BEEF-vdW on rescaled rev-vdW-DF2 geometries predicts that substitutional W at a site 2.2 Å below the Nb(110) surface (remark: the same calculation in rev-vdW-DF2 missed its lab check on pure metals) has a substitution energy (W taken from solid W, Nb returned to solid Nb) of -0.06 eV and a segregation energy (from the like site 4.6 Å deep, negative if this site is favored) of 0.04 eV.
rev-vdW-DF2 predicts that substitutional Br at a site 1.9 Å below the Pd(100) surface (Br moves off-site on relaxation) (remark: this method missed its lab check on pure metals; metastable, as the impurity lies over 1 eV lower away from the site) has a substitution energy (Br taken from gaseous HBr minus ½ H2, Pd returned to solid Pd) of 1.07 eV and a segregation energy (from the like site 3.9 Å deep, negative if this site is favored) of -0.25 eV.
r²SCAN+rVV10 on rescaled rev-vdW-DF2 geometries predicts that Si-terminated tetragonal MoSi$_{2}$(112) with one Mo atom 5.0 Å below the surface replaced by I (remark: the same calculation in rev-vdW-DF2 missed its lab check on pure metals; metastable, as a structure with a displaced host atom lies lower) has a substitution energy (I taken from gaseous HI minus ½ H2, Mo returned to solid Mo) of 8.52 eV.
RPBE on rescaled rev-vdW-DF2 geometries predicts that fluorine replacing one silicon atom 4.6 Å beneath the C54-phase TiSi$_{2}$(131) surface terminated by silicon and titanium (a < b < c setting) (remark: the same calculation in rev-vdW-DF2 missed its lab check on pure metals) has a substitution energy (F taken from gaseous HF minus ½ H2, Si returned to solid Si) of 2.24 eV.
DFT (r2SCAN) gives Na_Ta in a-Ta$_{50}$Si$_{20}$N$_{30}$ (avg. over sites) (remark: not checked against measurements; a learned potential made the glass) a substitution energy (against bulk Na and bulk Ta) of 1.72 eV.
BEEF-vdW on rescaled rev-vdW-DF2 geometries gives Nb in place of one Ni atom 1.7 Å below the Ni/Si-terminated NiSi(111) surface (axes b < a < c) (remark: the same calculation in rev-vdW-DF2 missed its lab check on pure metals; metastable, as a structure with a displaced host atom lies lower) a substitution energy (Nb taken from solid Nb, Ni returned to ferromagnetic solid Ni) of 1.22 eV and a segregation energy (from the like site 4.0 Å deep, negative if this site is favored) of -0.31 eV.
RPBE on rescaled rev-vdW-DF2 geometries gives N in place of one Mo atom 4.6 Å below the Mo(100) surface (N relaxes off the site) (remark: the same calculation in rev-vdW-DF2 missed its lab check on pure metals) a substitution energy (N taken from gaseous NH3 minus 3/2 H2, Mo returned to solid Mo) of 2.76 eV.
rev-vdW-DF2 gives H in place of one Co atom 3.8 Å below the Si-terminated CoSi2(111) surface (H sits at the side of the vacancy, whose formation is included) (remark: this method missed its lab check on pure metals; the thin clean slab is slightly more stable with its upper planes slid) a substitution energy (H taken from gaseous ½ H2, Co returned to ferromagnetic solid Co) of 2.56 eV.
r²SCAN+rVV10 on rescaled rev-vdW-DF2 geometries predicts that W in place of one Si atom 3.0 Å below the Co/Si-terminated CoSi(100) surface (remark: the same calculation in rev-vdW-DF2 missed its lab check on pure metals; the slab may have a lower magnetic state; the clean slab may be magnetic) has a substitution energy (W taken from solid W, Si returned to solid Si) of 2.34 eV.
RPBE on rescaled rev-vdW-DF2 geometries gives substitutional Ag on one Si site 4.1 Å below the Si-terminated NbSi$_{2}$(10-12) surface (remark: the same calculation in rev-vdW-DF2 missed its lab check on pure metals) a substitution energy (Ag taken from solid Ag, Si returned to solid Si) of 2.49 eV.
BEEF-vdW on rescaled rev-vdW-DF2 geometries gives the NiAl(110) slab with one O atom substituted at the Al site 4.2 Å below its Al/Ni-terminated surface (O moves off-site on relaxation) (remark: the same calculation in rev-vdW-DF2 missed its lab check on pure metals) a substitution energy (O taken from gaseous H2O minus H2, Al returned to solid Al) of 3.61 eV.
r²SCAN+rVV10 on rescaled rev-vdW-DF2 geometries gives Ta_Ru in the outermost atomic layer of Ru(0001) (remark: the same calculation in rev-vdW-DF2 missed its lab check on pure metals) a substitution energy (Ta taken from solid Ta, Ru returned to solid Ru) of -1.06 eV and a segregation energy (from the like site 4.2 Å deep, negative if this site is favored) of -0.38 eV.
r²SCAN+rVV10 on rescaled rev-vdW-DF2 geometries predicts that substitutional Ti at a site 4.3 Å below the Rh(111) surface (remark: the same calculation in rev-vdW-DF2 missed its lab check on pure metals; the slab may have a lower magnetic state) has a substitution energy (Ti taken from solid Ti, Rh returned to solid Rh) of -2.54 eV.
rev-vdW-DF2 gives Mg in place of one Ir atom in the top plane of the Ir(100) surface (remark: this method missed its lab check on pure metals; the real surface reconstructs, unlike this one) a substitution energy (Mg taken from solid Mg, Ir returned to solid Ir) of -1.67 eV and a segregation energy (from the like site 3.8 Å deep, negative if this site is favored) of -1.12 eV.
r²SCAN+rVV10 on rescaled rev-vdW-DF2 geometries predicts that the RuAl(110) slab with one Ti atom substituted at the Al site 2.1 Å below its Al/Ru-terminated surface (remark: the same calculation in rev-vdW-DF2 missed its lab check on pure metals; the slab may have a lower magnetic state) has a substitution energy (Ti taken from solid Ti, Al returned to solid Al) of -0.71 eV and a segregation energy (from the like site 4.2 Å deep, negative if this site is favored) of -0.04 eV.
rev-vdW-DF2 predicts that the Zr_Cu defect 1.0 Å beneath the Al-terminated (001) surface of θ-CuAl$_{2}$ (Zr moves off-site on relaxation) (remark: this method missed its lab check on pure metals; a whole plane shifted sideways, so it may depend on the slab's size) has a substitution energy (Zr taken from solid Zr, Cu returned to solid Cu) of 0.45 eV.
RPBE on rescaled rev-vdW-DF2 geometries predicts that substitutional Ge at the Ti site 4.0 Å below the Al-terminated Al$_{3}$Ti(110) surface (Ge moves off-site on relaxation) (remark: the same calculation in rev-vdW-DF2 missed its lab check on pure metals) has a substitution energy (Ge taken from solid Ge, Ti returned to solid Ti) of 1.97 eV.
r²SCAN+rVV10 on rescaled rev-vdW-DF2 geometries predicts that substitutional Br on one Si site 3.0 Å below the Si-terminated NiSi$_{2}$(111) surface (remark: the same calculation in rev-vdW-DF2 missed its lab check on pure metals) has a substitution energy (Br taken from gaseous HBr minus ½ H2, Si returned to solid Si) of 3.78 eV and a segregation energy (from the like site 4.6 Å deep, negative if this site is favored) of -0.15 eV.
r²SCAN+rVV10 on rescaled rev-vdW-DF2 geometries predicts that Si-terminated tetragonal WSi$_{2}$(112) with one W atom 3.1 Å below the surface replaced by Ga (remark: the same calculation in rev-vdW-DF2 missed its lab check on pure metals) has a substitution energy (Ga taken from gaseous GaH3 minus 3/2 H2, W returned to solid W) of 1.47 eV and a segregation energy (from the like site 5.1 Å deep, negative if this site is favored) of -0.48 eV.
r²SCAN+rVV10 on rescaled rev-vdW-DF2 geometries predicts that substitutional N at the Ir site 0.6 Å below the Si-terminated IrSi(011) surface (b < a < c setting, N relaxes off-site) (remark: the same calculation in rev-vdW-DF2 missed its lab check on pure metals) has a substitution energy (N taken from gaseous NH3 minus 3/2 H2, Ir returned to solid Ir) of 2.51 eV.
BEEF-vdW on rescaled rev-vdW-DF2 geometries gives I in place of one Al atom in the top plane of the Al/Sc-terminated Al3Sc(111) surface (I relaxes off the site) (remark: the same calculation in rev-vdW-DF2 missed its lab check on pure metals) a substitution energy (I taken from gaseous HI minus ½ H2, Al returned to solid Al) of -0.80 eV and a segregation energy (from the like site 4.9 Å deep, negative if this site is favored) of -3.16 eV.
RPBE on rescaled rev-vdW-DF2 geometries gives substitutional Ge at a site 1.8 Å below the Cu(100) surface (remark: the same calculation in rev-vdW-DF2 missed its lab check on pure metals) a substitution energy (Ge taken from solid Ge, Cu returned to solid Cu) of 0.14 eV and a segregation energy (from the like site 5.4 Å deep, negative if this site is favored) of 0.14 eV.
PBEsol on r²SCAN geometries gives Ru_Ni in a-Ni$_{50}$Zr$_{50}$ (avg. over sites) (remark: not checked against measurements; a learned potential made the glass; only 2 sites gave a value) a substitution energy (against bulk Ru and bulk Ni) of -0.03 eV.
rev-vdW-DF2 predicts that substitutional B at the Pt site 4.0 Å below the Si-terminated PtSi(011) surface (b < a < c setting, B relaxes off-site) (remark: this method missed its lab check on pure metals) has a substitution energy (B taken from gaseous BH3 minus 3/2 H2, Pt returned to solid Pt) of 1.41 eV.